DFT results

r2SCAN gives BeMnTi2 in Fm-3m a shear modulus G of 71 GPa and a Young's modulus (Y) of 187 GPa.
r2SCAN predicts that Ga3BO6 in Pnma has a shear modulus G of 96 GPa and a Young's modulus (Y) of 251 GPa.
r2SCAN gives TaTiCaNaO6 in P21 a shear modulus G of 90 GPa and a Young's modulus (Y) of 224 GPa.
PBEsol gives Ti2Si in I4/mcm a shear modulus G of 106 GPa and a Young's modulus (Y) of 257 GPa.
r2SCAN gives Ba9Nb2OCN10 in P-1 a shear modulus G of 26 GPa and a Young's modulus (Y) of 68 GPa.
r2SCAN+rVV10 predicts that CsAg6Cl12 in R-3 has a shear modulus G of 8 GPa and a Young's modulus (Y) of 21 GPa.
r2SCAN predicts that Zr8O3N2 in R-3m has a shear modulus G of 56 GPa and a Young's modulus (Y) of 152 GPa.
r2SCAN gives Mn2AcO6 in P-31m a shear modulus G of 51 GPa and a Young's modulus (Y) of 137 GPa.